Calculated properties

Na3MnCl5 (space group I4/mcm)
functional: PBEsol+DMFT
largest lasting magnetic moment of any d shell in the paramagnetic regime: 4.833 μB
largest equal-time local magnetic moment of any d shell: 4.849 μB

UPb (space group Pm-3m)
functional: PBEsol
remark: doubtful: the cell is unstable against strain in DFT
elastic constant C11: 56.54 GPa
elastic constant C12: 93.00 GPa
elastic constant C44: 43.14 GPa

Ga3B3As4Bi2 (space group P3m1)
functional: PET-MAD-S 1.6 (machine-learned potential)
elastic constant C44: 49.09 GPa
ν_VRH: 0.213
longitudinal acoustic velocity (polycrystalline average): 4.809 km s⁻¹
vt (polycrystal): 2.905 km s⁻¹
Debye temperature ΘD from the average sound velocity: 349.5 K

Pt4CoCuAl6 (space group I4/mmm), +1% biaxial strain in the (001) plane
functional: r2SCAN
calculated VBM–CBM gap: 0.00 eV

MgY2Ag (space group P4mm)
functional: PBEsol
V/N: 24.5 Å3/atom

La2Ni3MnSi4 (space group P-4m2), on the lattice of La2Ni3MnGe4
functional: r2SCAN
Debye temperature ΘD from the average sound velocity: 389.4 K

Sc2OsAu (space group P4/mmm)
functional: PBEsol
lowest zone-centre optic mode frequency (negative when imaginary): 85.93 cm⁻¹

γ-MoC (space group P-6m2), +1.5% biaxial strain in the (0001) plane
functional: HSE06
N(E) within ~0.2 eV of EF: 0.166 states/eV per atom
average vF: 6.150 10⁵ m/s